CuF6MgNa (space group P312), neutral F vacancy, 27-atom supercell; DFT (PBEsol); cell spin magnetic moment 5 Bohr magnetons; largest single-site spin moment (m_max) 1.087 Bohr magnetons
BC4CuN4 (space group P-43m), Ru substituting for Cu, site fraction 1/4; rMS-RPBEl; cell spin magnetic moment 3 Bohr magnetons; largest single-site spin moment (m_max) 2.180 Bohr magnetons
S2Sn (space group I41/amd), Ge substituting for S, site fraction 1/16; r2SCAN meta-GGA (remark: doubtful: the moment doesn't fit the electron count, so bands are partly filled on this k-mesh); cell spin magnetic moment 0.667 Bohr magnetons; largest single-site spin moment (m_max) 0.218 Bohr magnetons
LaO4Ta (space group Cmc21), Cd substituting for Ta, site fraction 1/4; r2SCAN meta-GGA; cell spin magnetic moment 3 Bohr magnetons; largest single-site spin moment (m_max) 0.774 Bohr magnetons
Al3B2GaP6 (space group C2), Si substituting for P (next to 2 Al and 2 B), site fraction 1/18; DFT-LDA (remark: doubtful: the moment doesn't fit the electron count, so bands are partly filled on this k-mesh); cell spin magnetic moment 0.848 Bohr magnetons; largest single-site spin moment (m_max) 0.311 Bohr magnetons
S5Se3V2W2 (space group P3m1), P substituting for S (site 1 of 5), 6.67% P doping; HSE06+D3(BJ); cell spin magnetic moment 2.991 Bohr magnetons; largest single-site spin moment (m_max) 1.149 Bohr magnetons
reidite (O4SiZr), Mg substituting for Zr, site fraction 1/8; r2SCAN meta-GGA; cell spin magnetic moment 2 Bohr magnetons; largest single-site spin moment (m_max) 0.181 Bohr magnetons
monoclinic Ba2CuO7Si2, neutral Ba vacancy, 24-atom supercell; optPBE-vdW; cell spin magnetic moment 0.002 Bohr magnetons; largest single-site spin moment (m_max) 0.000 Bohr magnetons
Al5As4InP2 (space group P3m1), neutral P vacancy (site 2 of 2), 48-atom supercell; RS-DDH (remark: doubtful); cell spin magnetic moment 0.500 Bohr magnetons; largest single-site spin moment (m_max) 0.038 Bohr magnetons
K2AgAs (space group Cmcm), Mn substituting for Ag, 12.5% Mn; DFT (PBEsol); cell spin magnetic moment 3.999 Bohr magnetons; largest single-site spin moment (m_max) 3.685 Bohr magnetons
1T-Te2V (space group P-3m1), Ta substituting for vanadium, site fraction 1/9; BEEF-vdW (remark: doubtful); cell spin magnetic moment 10.31 Bohr magnetons
Y3Sc2InN6 (space group P2/m), C substituting for N (next to 2 Sc and 4 Y), 1 in 12; r2SCAN+D3(BJ)-ATM (remark: doubtful: the k-mesh, or the interpolation on it, may be too coarse); cell spin magnetic moment 0.259 Bohr magnetons; largest single-site spin moment (m_max) 0.135 Bohr magnetons